Computed values

Within r2SCAN+rVV10, an O atom (bonded to C, and to Hf of the surface) of intact adsorbed acetone on hydroxylated (-111) face of monoclinic-phase HfO2 bearing 2.3 terminal and 2.3 bridging OH groups per square nanometer (coverage 0.76 × 10¹⁴ cm⁻²) (remark: a bond of the surface opens) is found to have an oxygen–carbon bond length of 1.36 angstrom, a length of the O-Hf bond to the substrate of 2.04 angstrom and a vertical distance above the highest heavy atom of the adsorbate-free surface of 0.1 angstrom. Within r2SCAN+rVV10, an O atom (in C5O5W; bonded to C, and to Ru of the surface; one of 2 alike) of reacted W(CO)6 (split into C5O5W (on Ru) and CO (on Ru)) on O-precovered Ru(0001) (0.25 ML, hcp sites, 2×2) (coverage 0.99 × 10¹⁴ cm⁻²) (remark: other products may be lower) is found to have an oxygen–carbon bond length of 1.23 angstrom, a length of the O-Ru bond to the substrate of 2.13 angstrom and a vertical distance above the highest heavy atom of the adsorbate-free surface of 0.9 angstrom.